Simulation summary

Sr$_3$Pt$_3$Ge (space group C2/m) by r²SCAN -> mean Sr Bader volume 19.7 Å^3, mean Pt Bader volume 32.5 Å^3, mean Ge Bader volume 18.1 Å^3
CaNi$_3$ZnC (space group P6/mmm) by r²SCAN -> mean Ca Bader volume 12.6 Å^3, mean Ni Bader volume 13.1 Å^3, mean Zn Bader volume 14.9 Å^3, mean C Bader volume 8.6 Å^3